Within rev-vdW-DF2, Ir substituting for one Si atom at a depth of 4.2 Å in Si-terminated TaSi2(10-12) (remark: this method missed its lab check on pure metals) is found to have an Ir_Si defect formation energy with chemical potentials from solid Ir and solid Si of 1.25 eV.

The reaction O-AlMeCl* + H → O-AlCl(CH2)* + H2 (hydrogen abstraction by a radical; following O-H* + AlMe2Cl → O-AlMeCl* + CH4; the grafted Al is bonded to one O and one OH of the surface) on hydroxylated α-cristobalite SiO2(101) (single silanols, 4.9 OH/nm²) (simulation box cross-sectional area: 1.63 nm2) was studied in transition-state theory on r2SCAN+rVV10 (remark: not checked against measurements), where its log10 of the number of barrier crossings per second per free site from the gas at 1 Torr and 100 °C equals 3.8, its log10 of the number of barrier crossings per second per free site from the gas at 1 Torr and 200 °C equals 3.9, its log10 of the number of barrier crossings per second per free site from the gas at 1 Torr and 300 °C equals 3.9 and its log10 of the number of barrier crossings per second per free site from the gas at 1 Torr and 400 °C equals 3.9.

A Hf atom (in HfI3; bonded to 3 I, and to 4 Si and 3 Co of the surface) of reacted HfI4 (split into HfI3 (on Co and Si) and I (on Co and Si)) on clean CoSi2(111) with the surface stacking sequence Si/Co/Si (adsorbed at a surface density of 0.91 × 10¹⁴ per cm²) was studied in r2SCAN ΔSCF on r2SCAN+rVV10 geometries (remark: not checked against measurements; other products may be lower; less sure for a transition metal in a compound), where its XPS chemical shift of Hf 4f7/2 vs. Hf bonded to 4 I in HfI4(g) (adsorbate-free surface work function added) equals -2.55 eV, its initial-state Hf 4f7/2 binding energy shift (vs. Hf bound to 4 I in gaseous HfI4, work function of the adsorbate-free surface added) equals -0.26 eV and its final-state (FS) term of the Hf 4f7/2 CLS (ref. Hf bound to 4 I in HfI4 gas, adsorbate-free surface WF added) equals -2.29 eV.

Within r2SCAN ΔSCF on r2SCAN+rVV10 geometries, a Se atom (bonded to 2 H, and to Ti of the surface) of intact adsorbed H2Se on clean (001) face of TiSi2 in the C54 structure (adsorbed at a surface density of 0.64 × 10¹⁴ per cm²) (remark: its lab check passed, but had no case like this; the thin slab distorts; the surface is metastable, as it has a lower form; its calibration, in a metal, may not carry over; at best metastable, as a reacted form is lower) is found to have a Se 3d5/2 core-level binding energy (CLBE, Fermi-level reference, aligned to one measured peak) of 56.55 eV.

The H_{i}–La_{Hf} pair in monoclinic hafnium(IV) oxide (space group P21/c) (charge 0, C1 symmetry, local vibrational mode: the highest of 2, mainly a stretch of O-H) was studied in DFT-r2SCAN, where its H→D isotope shift of the defect's harmonic vibrational frequency equals -956.1 1/cm, its ratio of harmonic wavenumbers before and after replacing the H atom in the defect with deuterium equals 1.375 and its Δω_harm (¹⁶O → ¹⁸O at an O site 0.98 Å from the defect H) equals -11.0 1/cm.

Within optB88-vdW//rev-vdW-DF2, Hf(NH2)Cp2 adsorbed on Hf/N-terminated HfN(100) (remark: the same calculation in rev-vdW-DF2 missed its lab check) is found to have an E_f (vs. Hf(s), CH4(g), NH3(g), H2(g)) of 6.99 eV.

Within DFT-r2SCAN, MgZnO2(Pmc21):Nb_Zn 6.25%, 1.3×10²¹ cm⁻³ (chemically ordered alloy, periodic neutral impurities, r2SCAN lattice of the undoped host, spin-orbit coupling neglected) (remark: not checked against measurements) is found to have a Fermi level position above the CBM of 1.046 eV.

the reaction [Cd(C2H3O2)(H2O)5]⁺ ⇌ [Cd(C2H3O2)(OH)(H2O)3] + H2O + H⁺ in aqueous solution (ligand, in any protonation state: acetate) was studied in r2SCAN-D4/SMD//B3LYP-D4 with 12 explicit outer waters (remark: the same calculation in ωB97M-V/SMD missed its lab check; the method's mean absolute error on like measurements is 2.6 log units), where its negative base-10 logarithm of the acid dissociation constant at 25 °C equals 6.9.